compound	space group	case	theory	remark	result
CsPrCdSe$_{3}$	Cmcm	-2% biaxial strain in the (001) plane	MACE-MPA-0 (machine-learned potential)	-	ΔE vs. the undeformed cell 4.099 meV per atom; average in-plane stress (tensile positive) -0.984 GPa
Lu$_{2}$Fe$_{2}$O$_{3}$Se$_{2}$	I4/mmm	-	DFT-HSE06	doubtful	calculated VBM–CBM gap 0.76 eV
SnSi3O8	C2	+1.5% biaxial strain in the (001) plane	DFT-PBEsol	-	lowest optical phonon frequency at Γ (imaginary shown as negative) 66.52 cm-1; ε$_{∞}$ (isotropic average) 2.476; long-wavelength index of refraction (isotropic average) 1.574
ordered Ba$_{0.25}$Sr$_{0.75}$O	Pm-3m	-	optB88-vdW	-	calculated VBM–CBM gap 2.55 eV
CuIn$_{2}$PtO$_{6}$	R3	-	DFT-PBEsol	-	density of states N(E) averaged over approximately E$_{F}$ ± 0.2 eV 0.401 states/eV per atom; spin polarization near E$_{F}$ -91.26 %; largest single-site spin moment (m$_{max}$) 0.523 Bohr magnetons
CsDyO$_{2}$	R-3m	-	SevenNet-0 (machine-learned potential)	without LO-TO splitting	top zone-centre optical mode 447 cm-1
Ta$_{2}$Nb$_{7}$	C2/m	at 4 GPa	DFT-HSE06	-	density of states N(E) averaged over approximately E$_{F}$ ± 0.2 eV 1.105 states/eV per atom
NbCo$_{2}$	P6$_{3}$/mmc	-4.5% biaxial strain in the (10-10) plane	PET-OMat-S (machine-learned potential)	-	ΔE vs. the undeformed cell 69.27 meV per atom; average in-plane stress (tensile positive) -20.72 GPa
Ge4SSeTe2	#42	-	DFT (LDA)	-	density of states N(E) averaged over approximately E$_{F}$ ± 0.2 eV 0.017 states/eV per atom
Sr4BaS5	I4/m	-	PET-MAD-S 1.6 (machine-learned potential)	-	atomic volume 28.8 Å3/atom
HfTa$_{3}$C$_{3}$Si	R3m	-	MACE-MPA-0 (machine-learned potential)	-	lowest optical phonon frequency at Γ (imaginary shown as negative) 61.87 cm-1
IrPt$_{5}$	C2/m	at 16 GPa	DFT-PBEsol	-	θ$_{D}$^el 314.5 K
Au2CuAlTe4	P1	-	MS-B86bl	-	density of states N(E) averaged over approximately E$_{F}$ ± 0.4 eV 0.512 states/eV per atom
ordered SnSe$_{0.5}$Te$_{0.5}$	Cm	-	r²SCAN+rVV10	-	photon energy at which the absorption coefficient reaches 10 μm⁻¹ 1.283 eV; reflectivity at 589 nm 55.06 %; n at 589 nm 4.936; Im(ñ) at 589 nm 2.950; n at 193 nm 0.999; Im(ñ) at 193 nm 1.945
Sc3YN2	P63/mmc	-	SCAN+rVV10	-	density of states N(E) averaged over approximately E$_{F}$ ± 0.4 eV 0.721 states/eV per atom
Cu$_{4}$MgHgSn$_{2}$Se$_{4}$Te$_{4}$	Amm2	-	PET-OMat-S (machine-learned potential)	-	incompressibility 47 GPa